Computed values

Task: estimate the DFT-PBE result for Mg3ZnO4 in Cmmm (+1% uniaxial strain along [100]).
Answer: longest Zn bond length in the first coordination shell 2.176 Å and mean transverse strain ε_trans -0.227 %